DFT results

r²SCAN+rVV10 run on single Cs atom on S-deficient freestanding monolayer GaS, one S atom removed from the top surface, where it lands from above finished: Bader effective charge of Cs, positive for electron loss = 0.88 e, Hirshfeld atomic spin moment, Cs = 0.02 Bohr magnetons, total spin magnetic moment = 1 Bohr magnetons, nearest-neighbor Cs–S distance = 3.64 Å, nearest-neighbor Cs–Ga distance = 3.79 Å